DFT results

Within r²SCAN+rVV10, InAl4As5 (Imm2) is found to have a lattice thermal conductivity in its best direction at 300 K by the Boltzmann equation in r2SCAN of 33.15 W/(m K).
CuHg2AlS4 (I-42m) was studied in hybrid DFT (HSE06), where its computed band gap equals 1.48 eV.
Within DFT (r2SCAN), a (100) slab of Ba₂Ir₃O₈ (C2/m) is found to have a surface energy of 0.69 J/m².
Within r²SCAN's bands fitted to HSE06's (with spin-orbit coupling), GeSeS (P21/c) is found to have a band gap of the bands used, in HSE06 with spin-orbit coupling of 2.58 eV.
C49 ZrSi₂ was studied in DFT (r2SCAN), where its phonon-limited resistivity at 300 K along the best direction in r2SCAN, with any correction for spin-orbit coupling equals 12.50 μΩ cm.
Ba₃Ga₄O₉ (P1̄) was studied in DFT (r2SCAN), where its volume equals 16.8 Å³ per atom.
TmAuGe (P6₃mc) was studied in DFT (r2SCAN), where its formation energy equals -0.90 eV per atom.
Within DFT (r2SCAN), Ho₅Tl₂Sb₂ (Cmce) is found to have a bulk modulus of 67 GPa.